[HSE06+BSE] sodium metaborate [Cmc2_1, no. 36], -3% uniaxial strain parallel to [010]: exciton binding energy (lowest direct state) = 1.373 eV, first bright exciton energy EX = 4.420 eV, 589 nm refractive index with excitonic contributions included = 1.579 [experiment: unstrained NaBO2 (R-3c): refractive index 1.57 (at 589 nm, middle principal value)]
[LDA] In3Ga2P4Sb [R3m], +1.6% biaxial strain in the (0001) plane: E_strain = 5.244 meV/atom, mean in-plane stress (negative in compression) = 2.072 GPa
[PBEsol] BaAg2Ge2 [I4/mmm]: ΔHf = -0.38 eV per atom
[CHGNet 0.3.0 (machine-learned potential)] NiCo3AgNb [R3m, no. 160], -0.75% isotropic strain within the (0001) plane (remark: without LO-TO splitting): top zone-centre optical mode = 281 1/cm
[HISS] MgCd2S2Te [P3m1], at 1.5 GPa: calculated VBM–CBM gap = 1.35 eV
[optB88-vdW] CdAlSbSe [R3m], -1% biaxial strain in the (0001) plane: E_strain = 1.749 meV/atom, mean in-plane stress (negative in compression) = -0.949 GPa
[r²SCAN+SOC] Si7Ge9 [P3m1, no. 156], +0.8% uniaxial strain parallel to [0001]: mean atomic volume = 21.6 Å3/atom
[LDA] Cd2Cu2KCsS4 [Cmm2, no. 35]: ω_max(Γ) of the simulation cell = 414.9 1/cm